{"compound": "(0001)-oriented hexagonal La₂O₃ with a hydroxylated surface carrying 10.0 OH sites per nm²", "system": "O atom (in C4H13HfN2O; bonded to H and Hf; accepting an H bond from O) of the adsorbed product of the step O-Hf(NMe2)3* + H2O → O-Hf(NMe2)2(OH)* + HNMe2 (earlier: Hf(NMe2)4 binds at O-H and loses NMe2 as HNMe2), θ = 0.83 nm⁻²", "method": "PBEsol ΔSCF on r²SCAN+rVV10 geometries", "remark": "its lab check passed, but had no case like this; one of several forms of this termination; the surface is metastable, as it has a lower form; the substrate's O line converged slowly; the product may have lower forms; a little less sure, as it converged slowly", "O 1s BE shift from the substrate signal [eV]": 2.06}
{"compound": "amorphous multicomponent oxide with In, Ga and Zn cations in a mole ratio of 10:1:1", "system": "Ga atom (bonded to 4 O; 3.82 Å from the defect) at an O vacancy with one H 2.3 Å away (charge -1; as H on metal; the missing O was bonded to 3 In; the metals nearest to the vacant site are In at 1.5 Å, In at 1.9 Å, In at 2.3 Å, In at 3.1 Å and In at 3.5 Å)", "method": "HSE06 on r²SCAN geometries", "remark": "such values missed their lab check; a learned potential made the glass; it may ionize in a larger cell; metals trap two of the electrons, and in HSE06 such forms are almost never as stable as charge +1", "⁷¹Ga quadrupole coupling C_Q (eQV_zz/h) [MHz]": 14.2}
{"compound": "a single Cl adatom on bare WC(0001), ending in W", "method": "RPBE", "remark": "not checked against measurements", "adatom binding energy relative to the free atom (negative = bound) [eV]": -3.934}
{"compound": "dissociation of adsorbed HCOOH into adsorbed CHOH and O on C₂H₅-precovered Ru(0001) (4.9 C₂H₅ per nm²)", "system": "lateral cell area: 1.02 nm²", "method": "RPBE//rev-vdW-DF2", "remark": "not checked against measurements; the layer rearranges into a higher form than its reference, and a lower one may exist; an adsorbed state may be short-lived; the layer has a lower arrangement that the search missed; the search may have missed a lower arrangement of the layer", "ΔrE for separately adsorbed species [eV]": 0.09}
{"compound": "bare wurtzite ZnO(101̄0) surface", "system": "surface Zn atom (bonded to 3 O, and to O of the adsorbate; 0.1 Å above the adsorbate-free surface's top heavy atom) beside reacted MoO2Cl2 (split into ClMoO2 (on O and Zn) and Cl (on Zn)), θ = 0.75 nm⁻²", "method": "r²SCAN+rVV10", "remark": "other products may be lower", "shortest Zn–O bond length [angstrom]": 1.97, "max. Zn-O bond distance [angstrom]": 2.01, "interatomic distance of the Zn-O bond (substrate to adsorbate) [angstrom]": 1.89}
{"compound": "antipolar orthorhombic Pbca Hf₀.₅Zr₀.₅O₂ with a titanium cation fraction of 12.5%", "system": "lattice-matched to the polar phase's (111) plane under 0% biaxial strain, own minimum-energy orientation, cation disorder from a single Hf₁₄Zr₁₄Ti₄O₆₄ SQS", "method": "LDA", "remark": "not checked against measurements", "theoretical electronic band gap (counting any defect levels) [eV]": 2.96}
{"compound": "gaseous WOCl4(AsH3)", "system": "name: (arsine)tetrachlorooxotungsten", "method": "binary-encounter-Bethe (BEB) theory on G0W0 levels//ωB97X-D3(BJ)", "remark": "not checked against measurements", "electron-impact ionisation rate coefficient for Maxwellian electrons at kT = 2 eV [m³/s]": 4.8e-16, "electron-impact ionisation rate coefficient for Maxwellian electrons at kT = 3 eV [m³/s]": 4.6e-15, "electron-impact ionisation rate coefficient for Maxwellian electrons at kT = 5 eV [m³/s]": 3.3e-14, "electron-impact ionisation rate coefficient for Maxwellian electrons at kT = 10 eV [m³/s]": 1.8e-13}
{"compound": "amorphous SiO₂ surface at a coverage of 4.1 OH per nm²", "system": "Cl atom (in Cl2Sn; bonded to Sn; one of 2 alike) of the adsorbed product of the step O-H* + O-SnCl3* → (O)2SnCl2* + HCl (earlier: SnCl4 binds at O-H and loses Cl as HCl), θ = 0.69 nm⁻²", "method": "PBEsol ΔSCF on r²SCAN+rVV10 geometries", "remark": "its lab check passed, but had no case like this; one small patch, and a learned potential made the glass; the surface is metastable, as it has a lower form; the product may have lower forms", "Cl 2p3/2 BE (vs. E_vac of the adsorbate-free surface, one-point calibration to experiment) [eV]": 205.59}
{"compound": "Rh (rhodium)", "space_group": "Fm3̄m, #225", "system": "Ru randomly substituted for Rh, concentration of 12.0 per 100 host sites", "method": "PBEsol", "atomic RMSD from ideal lattice sites [angstrom]": 0.02, "largest eigenvalue of the strain tensor relative to the volume-matched perfect crystal, in any cell, accurate to within 2 points [%]": 0.1}
{"compound": "gas-phase dissociative electron attachment e⁻ + W(CO)4(NCMe) → W(CO)4⁻ + MeCN", "system": "NCMe: acetonitrile", "method": "B2GP-PLYP-D3(BJ)//ωB97X-D3(BJ)", "remark": "not checked against measurements", "0 K thermochemical threshold energy [eV]": -0.32}
{"compound": "polar orthorhombic (Pca2_1) Hf₀.₅Zr₀.₅O₂, Al on 6.25% of cation sites, Gd on 6.25% of cation sites, compensating O vacancies on 3.12% of O sites", "system": "cell relaxed to zero stress, single Hf₁₄Zr₁₄Al₂Gd₂O₆₂ SQS, all units switched together through Pbcm, oxygen penetrating the cation planes", "method": "r²SCAN+rVV10", "remark": "this method missed its lab check; real films switch at far lower fields", "forward intrinsic coercive field (maximum-slope estimate from the switching path) [MV/cm]": 14.4, "intrinsic coercive field from the maximum slope of the switching path, backward [MV/cm]": 16.5}
{"compound": "W on Mo's site in free-standing monolayer MoS2 (2H) under 2% biaxial compression", "method": "dielectric-dependent range-separated hybrid r²SCAN", "thermodynamically stable charge state with the Fermi level at mid-gap [e]": 0.00, "only stable defect charge [e]": 0.00}
{"compound": "amorphous In-Ga oxide (In:Ga = 2:1)", "system": "In atom (with a share of the trapped electrons; neighbours O at 2.13, 2.16, 2.19, 2.35 and 2.37 Å; nearest metal In at 3.14 Å; 1.92 Å from the defect) at an O vacancy (charge 0; the missing O was bonded to 4 In; nearest metals In at 1.7 Å, In at 1.9 Å, In at 2.3 Å, In at 2.4 Å and Ga at 3.5 Å)", "method": "LAK on r²SCAN geometries", "remark": "such values missed their lab check, which had only other elements; a learned potential made the glass; it may ionize in a larger cell", "quadrupole coupling constant C_Q of ¹¹⁵In [MHz]": 228, "EFG asymmetry parameter η": 0.48}
{"compound": "bixbyite indium oxide", "system": "tellurium substituting for oxygen (Te_{O}), net spin moment: 1 μB for charge +3, 0 μB for charge +2, metastable defect configuration for charge +2", "method": "r²SCAN + one-dimensional multiphonon theory with HSE06 coupling", "remark": "it has rearranged away from the named sites; one charge is never the lowest (negative U); from an extrapolated curve; such values missed their lab check badly, and real capture can be far faster", "direct NMP electron capture cross section, 300 K, charge state +3 [cm²]": 2.7e-14}
{"compound": "one-third dissociated H₂S monolayer on zinc-blende ZnS(110) (one molecule per surface Zn, fragments SH and H)", "system": "band of the free S-H stretch of hydrogen-bonded SH2 bonded to Zn (one mode per cell) at the reacting site after the step S-H* + HfCl4 → S-HfCl3* + HCl, A_cell = 1.2 nm²", "method": "r²SCAN+rVV10", "remark": "the product may have lower forms", "mean length of the bonds involved in the stretch [angstrom]": 1.349, "Cartesian IFC between the bonded atoms in the bond direction [eV/Å²]": 24.0}
{"compound": "m-hafnium oxide", "system": "osmium substituting for hafnium (Os_{Hf}), charge -2, atom: O with 3 Hf at 2.12 to 2.23 Å and 1 Os at 2.33 Å, 2.3 Å from the defect", "method": "r2SCAN", "ground-state Bader charge of O [e]": -1.30, "change in O Bader charge relative to the perfect crystal [e]": 0.05}
{"compound": "polar orthorhombic (Pca21) ZrO2", "system": "(101) film at -1% biaxial strain, lowest unconstrained path found for polarization reversal in 32 formula units", "method": "HSE06 on r²SCAN+rVV10 geometries", "remark": "not checked against measurements; its saddle is one of uniform reversal", "barrier height for polarization switching [meV per formula unit]": 42.2}
{"compound": "adsorbed CCHCC on Al/Ru-terminated RuAl(110)", "method": "rev-vdW-DF2", "smallest bond length between C of the adsorbate and Ru of the surface [angstrom]": 1.91, "smallest bond length between C of the adsorbate and Al of the surface [angstrom]": 2.17, "maximum C-C bond length within the adsorbate [angstrom]": 1.44, "adsorbate C–H bond length [angstrom]": 1.09}
{"compound": "amorphous multicomponent oxide with In, Ga and Zn cations in a mole ratio of 2:3:1", "system": "Ga atom (bonded to 5 O; to 4 O without the defect; 2.60 Å from the defect) at interstitial H (charge +1; as a hydroxyl; nearest metals Ga at 2.6 Å, Ga at 2.6 Å, In at 2.7 Å, Zn at 2.8 Å and Ga at 2.8 Å)", "method": "r2SCAN", "remark": "not checked against measurements; a learned potential made the glass; includes a lasting rearrangement of the glass; without the cell's charged background, about 0.2 eV higher per unit of positive charge; with the core hole its sign may differ", "initial-state Ga 1s binding energy relative to the average for gallium in the defect-free film [eV]": 0.14, "Ga 1s BE shift (initial state only, same atom, defective minus pristine) [eV]": 0.21}
{"compound": "phosphorus adatom on gold (100)", "method": "transition-state theory on r²SCAN+rVV10", "remark": "this method missed its lab check on barriers", "site-to-site jump frequency per path along the easiest direction at 25 °C [s⁻¹]": 0.00023, "site-to-site jump frequency per path along the easiest direction at 100 °C [s⁻¹]": 0.42, "site-to-site jump frequency per path along the easiest direction at 250 °C [s⁻¹]": 2100, "site-to-site jump frequency per path along the easiest direction at 400 °C [s⁻¹]": 240000}
{"compound": "V₂AlC (vanadium aluminum carbide)", "space_group": "P6₃/mmc, #194", "system": "interstitial chromium (Crᵢ)", "method": "optB86b-vdW on r²SCAN geometries", "remark": "not checked against measurements", "E_sol(Cr) vs. bulk Cr [eV]": 3.85}
{"compound": "amorphous InGaZnO4", "system": "O atom (neighbours Ga at 1.83 Å (which has 4 O), In at 2.18 Å (6 O), In at 2.21 Å (6 O); 3.71 Å from the defect) at an O vacancy with one H 2.3 Å away (charge -1; as H on metal; the missing O was bonded to 1 In and 2 Ga; the metals nearest to the vacant site are Ga at 1.5 Å, Zn at 1.6 Å, Zn at 2.3 Å, Ga at 2.5 Å and Ga at 3.0 Å)", "method": "LAK on r²SCAN geometries", "remark": "such values missed their lab check; a learned potential made the glass; metals trap two of the electrons, and in HSE06 such forms are almost never as stable as charge +1", "C_Q(¹⁷O) [MHz]": 4.43, "EFG asymmetry parameter η": 0.38}
{"compound": "HfSiO₄ with an amorphous structure", "system": "reaction Hf-O + CH3OH → Hf-OCH3 + H-O of one molecule with one Hf-O bond, for a single typical 2.19 Å bond, target Hf 7-fold coordinated by O, leaving O attached to 1 Si and 2 Hf at 87° and 136° to the bond", "method": "r²SCAN on r²SCAN+rVV10 geometries", "remark": "the same calculation in r2SCAN+rVV10 missed its lab check on reaction energies; a learned potential made the glass; other bonds change too; the search is unsure in glasses with a metal; the attacked bond doesn't fully break", "product-state energy with the free molecule plus empty glass as the zero of energy (negative = more stable) [eV]": 0.66}
{"compound": "H₂F₃⁻ pathway for Si–N cleavage of the SiO_xN_y model cluster Si(OSiH₃)(NH₂)₂-NHSiH₃ in water", "system": "1 M etchant, 3 more waters treated explicitly, associative channel", "method": "PBE0-D3(BJ)/SMD//B3LYP-D4", "remark": "this method missed its lab check; the change with temperature is unreliable; probably overstates the barrier, as another protonated group would leave first; ωB97M-V's Si-N barriers are far below those from measured etch rates", "log10 of the reaction rate per bond in 1/s from the Eyring equation at 80 °C with 1 M etchant": 4.3}